{"compound": "ThCr2Si2-type PrCo2Si2", "system": "+0.8% equibiaxial strain in (001)", "method": "PBE", "a-axis lattice constant [Å]": 3.980, "cell parameter along the c axis [Å]": 9.701, "density ρ [g/cc]": 6.806, "mean distance to the closest neighbouring atom [Å]": 2.454, "shortest Si–neighbor distance in the first coordination shell [Å]": 2.294, "maximum first-shell bond length around silicon [Å]": 2.294}
{"compound": "B2NP", "space_group": "P-6m2", "method": "rev-vdW-DF2", "a-axis lattice constant [Å]": 2.920, "cell parameter along the c axis [Å]": 6.653, "density ρ [g/cc]": 2.252, "mean distance to the closest neighbouring atom [Å]": 1.686}
{"compound": "BiSbSTe2", "space_group": "Pm", "system": "+1.5% equibiaxial strain in (001)", "method": "PBEsol", "a-axis lattice constant [Å]": 7.367, "b-axis lattice constant [Å]": 4.259, "cell parameter along the c axis [Å]": 10.18, "density ρ [g/cc]": 6.647, "mean distance to the closest neighbouring atom [Å]": 2.828, "shortest Sb–neighbor distance in the first coordination shell [Å]": 2.575}
{"compound": "CdZnO2", "space_group": "Cm", "method": "PBEsol", "a-axis lattice constant [Å]": 5.854, "b-axis lattice constant [Å]": 3.379, "cell parameter along the c axis [Å]": 5.637, "density ρ [g/cc]": 6.249, "mean distance to the closest neighbouring atom [Å]": 2.018}
{"compound": "Co2Al5", "space_group": "P63/mmc", "system": "+1.5% equibiaxial strain in (0001)", "method": "r2SCAN", "a-axis lattice constant [Å]": 7.719, "cell parameter along the c axis [Å]": 7.460, "density ρ [g/cc]": 4.362, "mean distance to the closest neighbouring atom [Å]": 2.390, "shortest Co–neighbor distance in the first coordination shell [Å]": 2.343, "maximum first-shell bond length around cobalt [Å]": 2.954, "experimental value": "unstrained Co2Al5 (hP28, P63/mmc): a = 7.68 Å; unstrained Co2Al5 (P63/mmc): density 4.329 g/cm³ (X-ray)"}
{"compound": "VHfTaC3", "space_group": "P3m1", "system": "+1.5% equibiaxial strain in (0001)", "method": "PBE", "a-axis lattice constant [Å]": 3.198, "cell parameter along the c axis [Å]": 30.19, "density ρ [g/cc]": 11.09, "mean distance to the closest neighbouring atom [Å]": 2.210, "shortest C–neighbor distance in the first coordination shell [Å]": 2.167, "maximum first-shell bond length around carbon [Å]": 2.325}
{"compound": "CdIn2SnO6", "space_group": "P-6m2", "method": "r2SCAN", "a-axis lattice constant [Å]": 3.558, "cell parameter along the c axis [Å]": 12.54, "density ρ [g/cc]": 6.722, "mean distance to the closest neighbouring atom [Å]": 2.069}
{"compound": "B3N2P", "space_group": "Cm", "system": "-1.2% uniaxial strain along [010]", "method": "PBEsol", "a-axis lattice constant [Å]": 10.19, "b-axis lattice constant [Å]": 2.728, "cell parameter along the c axis [Å]": 6.773, "density ρ [g/cc]": 3.356, "mean distance to the closest neighbouring atom [Å]": 1.634, "shortest B–neighbor distance in the first coordination shell [Å]": 1.546}
{"compound": "SiCO4", "space_group": "Cmmm", "system": "under 10 GPa pressure", "method": "LDA", "a-axis lattice constant [Å]": 5.688, "b-axis lattice constant [Å]": 5.668, "density ρ [g/cc]": 4.369}
{"compound": "Pd2Au", "space_group": "Cmcm", "system": "under 4 GPa pressure", "method": "PBEsol", "a-axis lattice constant [Å]": 3.907, "b-axis lattice constant [Å]": 11.79, "cell parameter along the c axis [Å]": 3.915, "density ρ [g/cc]": 15.10, "mean distance to the closest neighbouring atom [Å]": 2.757, "shortest Au–neighbor distance in the first coordination shell [Å]": 2.754}
{"compound": "Ti3VO8", "space_group": "C2/m", "method": "PBEsol", "a-axis lattice constant [Å]": 9.141, "b-axis lattice constant [Å]": 5.822, "cell parameter along the c axis [Å]": 4.567, "density ρ [g/cc]": 4.407, "mean distance to the closest neighbouring atom [Å]": 1.919, "lattice angle β of the conventional cell [degrees]": 90.28}
{"compound": "Hf2TiCN2", "space_group": "P3m1", "system": "+1% biaxial strain in the (11-20) plane", "method": "PBE", "a-axis lattice constant [Å]": 3.209, "cell parameter along the c axis [Å]": 7.799, "density ρ [g/cc]": 10.70, "mean distance to the closest neighbouring atom [Å]": 2.221, "shortest N–neighbor distance in the first coordination shell [Å]": 2.217, "maximum first-shell bond length around nitrogen [Å]": 2.355}
{"compound": "Ga4PAs2Sb", "space_group": "Pm", "system": "-1.2% biaxial strain in the (001) plane", "method": "PBE", "a-axis lattice constant [Å]": 5.729, "b-axis lattice constant [Å]": 4.052, "cell parameter along the c axis [Å]": 8.270, "density ρ [g/cc]": 5.029, "mean distance to the closest neighbouring atom [Å]": 2.456, "shortest As–neighbor distance in the first coordination shell [Å]": 2.459}
{"compound": "Pd2GeSi", "space_group": "Pmn21", "system": "-2% equibiaxial strain in (100)", "method": "PBEsol", "a-axis lattice constant [Å]": 3.583, "b-axis lattice constant [Å]": 5.575, "cell parameter along the c axis [Å]": 6.032, "density ρ [g/cc]": 8.644, "mean distance to the closest neighbouring atom [Å]": 2.447, "shortest Si–neighbor distance in the first coordination shell [Å]": 2.413}
{"compound": "Ta5NbN6", "space_group": "Cm", "system": "-3% axial strain in the [010] direction", "method": "PBE", "a-axis lattice constant [Å]": 10.54, "b-axis lattice constant [Å]": 5.671, "cell parameter along the c axis [Å]": 5.270, "density ρ [g/cc]": 13.18, "mean distance to the closest neighbouring atom [Å]": 2.090, "shortest N–neighbor distance in the first coordination shell [Å]": 2.057}
{"compound": "GaAl3PSbAs2", "space_group": "Amm2", "system": "+2.4% biaxial strain in the (001) plane", "method": "PBE", "a-axis lattice constant [Å]": 4.197, "b-axis lattice constant [Å]": 8.409, "cell parameter along the c axis [Å]": 11.31, "density ρ [g/cc]": 3.770, "mean distance to the closest neighbouring atom [Å]": 2.485, "shortest Al–neighbor distance in the first coordination shell [Å]": 2.438}
{"compound": "Li4Mn3In3O12", "space_group": "F222", "method": "PBE+U", "a-axis lattice constant [Å]": 5.810, "b-axis lattice constant [Å]": 9.954, "cell parameter along the c axis [Å]": 17.40}
{"compound": "SnGe7", "space_group": "Cm", "system": "-1% equibiaxial strain in (001)", "method": "PBEsol", "a-axis lattice constant [Å]": 13.42, "b-axis lattice constant [Å]": 4.046, "cell parameter along the c axis [Å]": 7.136, "density ρ [g/cc]": 5.450, "mean distance to the closest neighbouring atom [Å]": 2.461, "shortest Sn–neighbor distance in the first coordination shell [Å]": 2.578}
{"compound": "SnSbCl", "space_group": "P3m1", "method": "PBE+D3(BJ)", "a-axis lattice constant [Å]": 4.344, "cell parameter along the c axis [Å]": 5.496, "density ρ [g/cc]": 5.100, "mean distance to the closest neighbouring atom [Å]": 2.932, "shortest Sn–neighbor distance in the first coordination shell [Å]": 2.827, "maximum first-shell bond length around tin [Å]": 3.142}
{"compound": "MgTiTa2O8", "space_group": "P2", "method": "PBEsol", "a-axis lattice constant [Å]": 4.650, "b-axis lattice constant [Å]": 5.636, "cell parameter along the c axis [Å]": 5.003, "density ρ [g/cc]": 7.118, "mean distance to the closest neighbouring atom [Å]": 1.925, "lattice angle β of the conventional cell [degrees]": 90.12}
{"compound": "GeBi3SbTe7", "space_group": "P3m1", "system": "+2.4% axial strain in the [11-20] direction", "method": "rev-vdW-DF2", "a-axis lattice constant [Å]": 4.377, "cell parameter along the c axis [Å]": 23.66, "density ρ [g/cc]": 7.152, "mean distance to the closest neighbouring atom [Å]": 3.070, "shortest Bi–neighbor distance in the first coordination shell [Å]": 3.077, "maximum first-shell bond length around bismuth [Å]": 3.283}
{"compound": "WSTe", "space_group": "P-3m1", "system": "-0.75% equibiaxial strain in (0001)", "method": "PBE+D3(BJ)", "a-axis lattice constant [Å]": 3.296, "cell parameter along the c axis [Å]": 13.02, "density ρ [g/cc]": 9.314, "mean distance to the closest neighbouring atom [Å]": 2.518, "shortest W–neighbor distance in the first coordination shell [Å]": 2.421, "maximum first-shell bond length around tungsten [Å]": 2.712}
{"compound": "La2PbTiO6", "space_group": "R-3", "method": "PBE", "a-axis lattice constant [Å]": 6.129, "cell parameter along the c axis [Å]": 14.18, "density ρ [g/cc]": 6.790, "mean distance to the closest neighbouring atom [Å]": 2.124}
{"compound": "InSbSeTe2", "space_group": "Imm2", "system": "+2.4% biaxial strain in the (001) plane", "method": "PBEsol", "a-axis lattice constant [Å]": 4.363, "b-axis lattice constant [Å]": 6.200, "cell parameter along the c axis [Å]": 21.55, "density ρ [g/cc]": 6.502, "mean distance to the closest neighbouring atom [Å]": 2.989, "shortest In–neighbor distance in the first coordination shell [Å]": 2.958}
{"compound": "Pb2BiNbO6", "space_group": "Amm2", "method": "r2SCAN", "a-axis lattice constant [Å]": 8.037, "b-axis lattice constant [Å]": 6.402, "cell parameter along the c axis [Å]": 6.606, "density ρ [g/cc]": 7.937, "mean distance to the closest neighbouring atom [Å]": 2.064}
{"compound": "In4N3Cl3", "space_group": "Cm", "system": "+1% equibiaxial strain in (001)", "method": "PBEsol", "a-axis lattice constant [Å]": 14.54, "b-axis lattice constant [Å]": 3.820, "cell parameter along the c axis [Å]": 7.727, "density ρ [g/cc]": 4.862, "mean distance to the closest neighbouring atom [Å]": 2.221, "shortest Cl–neighbor distance in the first coordination shell [Å]": 2.433}
{"compound": "TaSi4C5", "space_group": "Cm", "method": "PBE", "a-axis lattice constant [Å]": 5.464, "b-axis lattice constant [Å]": 3.154, "cell parameter along the c axis [Å]": 13.30, "density ρ [g/cc]": 5.170, "mean distance to the closest neighbouring atom [Å]": 1.924, "lattice angle β of the conventional cell [degrees]": 97.95}
{"compound": "Sr2NdNi3O8", "space_group": "P4/mmm", "method": "PBE+U", "a-axis lattice constant [Å]": 3.908, "cell parameter along the c axis [Å]": 11.47}
{"compound": "CuCl2 (copper(II) chloride)", "space_group": "Pnnm", "method": "rev-vdW-DF2", "a-axis lattice constant [Å]": 3.823, "b-axis lattice constant [Å]": 10.80, "cell parameter along the c axis [Å]": 3.283, "density ρ [g/cc]": 3.294, "mean distance to the closest neighbouring atom [Å]": 2.267, "shortest Cu–neighbor distance in the first coordination shell [Å]": 2.267, "experimental value": "CuCl2 (C2/m): density 3.386 g/cm³"}
{"compound": "NbWAl10", "space_group": "P312", "system": "+3% biaxial strain in the (0001) plane", "method": "r2SCAN", "a-axis lattice constant [Å]": 5.054, "cell parameter along the c axis [Å]": 8.788, "density ρ [g/cc]": 4.670, "mean distance to the closest neighbouring atom [Å]": 2.751, "shortest W–neighbor distance in the first coordination shell [Å]": 2.734, "maximum first-shell bond length around tungsten [Å]": 2.918}
{"compound": "Cr2ZrCN2", "space_group": "I4mm", "system": "-1.2% equibiaxial strain in (001)", "method": "r2SCAN", "a-axis lattice constant [Å]": 3.060, "cell parameter along the c axis [Å]": 13.11, "density ρ [g/cc]": 6.364, "mean distance to the closest neighbouring atom [Å]": 2.071, "shortest Cr–neighbor distance in the first coordination shell [Å]": 1.980, "maximum first-shell bond length around chromium [Å]": 2.221}
{"compound": "Pb2ZrTiO6 (PZT 50/50)", "space_group": "P4mm", "system": "+1.6% equibiaxial strain in (001)", "method": "PBEsol", "a-axis lattice constant [Å]": 4.054, "cell parameter along the c axis [Å]": 8.245, "density ρ [g/cc]": 7.959, "mean distance to the closest neighbouring atom [Å]": 2.077, "shortest Pb–neighbor distance in the first coordination shell [Å]": 2.507, "maximum first-shell bond length around lead [Å]": 2.553}